Calculated properties

PBE run on lithium nickel oxide (LiNiO2) (C2/m) finished: mean Fermi velocity = 1.445 10⁵ m/s, largest spin moment on one atom = 0.717 μB
PBEsol run on α-Zr (P63/mmc) (remark: doubtful) finished: mean Fermi velocity = 2.935 10⁵ m/s
PBEsol run on L12 Ga3Sc (Pm-3m) (remark: doubtful) finished: mean Fermi velocity = 6.189 10⁵ m/s
PBE run on tantalum carbide (TaC) (P63/mmc) (remark: doubtful) finished: mean Fermi velocity = 6.031 10⁵ m/s
PBE run on MoN2V (P4/mmm), at 20 gigapascals finished: mean Fermi velocity = 4.676 10⁵ m/s
LDA run on L10 AuCu (P4/mmm), +0.5% biaxial strain in the (001) plane (remark: doubtful) finished: mean Fermi velocity = 9.542 10⁵ m/s, energy relative to the unstrained cell = 0.465 meV/atom
PW91 run on NbRu2Ti (Fm-3m) finished: mean Fermi velocity = 3.226 10⁵ m/s
LDA run on hcp Ir (P63/mmc), at 20 GPa (remark: doubtful) finished: mean Fermi velocity = 5.839 10⁵ m/s
PBE run on gamma-iron (remark: not the ground state) finished: mean Fermi velocity = 3.755 10⁵ m/s, spin polarisation near the Fermi level = 15.23 %, shear modulus (Hill average) = 139.2 GPa, Young's modulus (Hill average) = 342.2 GPa, elastic constant C11 = 334.8 GPa, elastic constant C12 = 148.1 GPa; vs experiment: Young's modulus 120 GPa (austenite (fcc), 1185 K, dynamic technique), C11 154 GPa (γ (fcc), single crystal, 1428 K, adiabatic, approximate), C12 122 GPa (fcc, 1428 K); Fe (α, Im-3m): shear modulus 80 GPa (298 K)
SCAN run on NiAs-type scandium monotelluride, biaxially strained by +2% in the (0001) plane (remark: doubtful) finished: mean Fermi velocity = 3.798 10⁵ m/s
LDA run on Mg3P (Pm-3m) (remark: doubtful) finished: mean Fermi velocity = 8.728 10⁵ m/s
r²SCAN run on Ga3Y (Pm-3m) (remark: doubtful) finished: mean Fermi velocity = 6.974 10⁵ m/s
LDA run on HfN2Zr (P-6m2) (remark: doubtful) finished: mean Fermi velocity = 4.873 10⁵ m/s
LDA run on B1 silver fluoride, -2.4% strain applied along the [001] axis finished: mean Fermi velocity = 2.381 10⁵ m/s, energy relative to the unstrained cell = 1.047 meV/atom, uniaxial stress, positive in tension = -1.121 GPa
PW91 run on CoOPtSe (R3m), +2.25% strain applied along the [1-100] axis finished: mean Fermi velocity = 2.843 10⁵ m/s, energy relative to the unstrained cell = 2.345 meV/atom, uniaxial stress, positive in tension = 2.243 GPa
revPBE+D3(BJ) run on CrB-type calcium monosilicide (remark: doubtful) finished: mean Fermi velocity = 3.462 10⁵ m/s
LDA run on MoN2Zr (P-3m1) (remark: doubtful) finished: mean Fermi velocity = 3.377 10⁵ m/s
PW91 run on CsCl-type LiAu (Pm-3m) (remark: doubtful) finished: mean Fermi velocity = 9.912 10⁵ m/s
PBE run on titanium monosulfide (TiS) (P-6m2), -2% strain applied along the [0001] axis finished: mean Fermi velocity = 2.228 10⁵ m/s, energy relative to the unstrained cell = 5.814 meV/atom, uniaxial stress, positive in tension = -5.700 GPa
PBE run on GePb3 (P-4m2) (remark: doubtful) finished: mean Fermi velocity = 5.461 10⁵ m/s
PBEsol run on Au2SnBi (P-6m2) (remark: doubtful) finished: mean Fermi velocity = 8.239 10⁵ m/s
PBEsol run on Fe2ScTa (Fm-3m), lattice parameters set to TiTaFe2 values finished: mean Fermi velocity = 2.757 10⁵ m/s, shear modulus (Hill average) = 105.3 GPa, Young's modulus (Hill average) = 276.4 GPa, elastic constant C11 = 441.0 GPa, elastic constant C12 = 149.1 GPa, elastic constant C44 = 84.40 GPa
PBE+D3(BJ) run on titanium disulfide (TiS2) (P-3m1) finished: mean Fermi velocity = 3.350 10⁵ m/s
PBE run on 4H-silver, initial space group P63/mmc (remark: doubtful) finished: mean Fermi velocity = 13.53 10⁵ m/s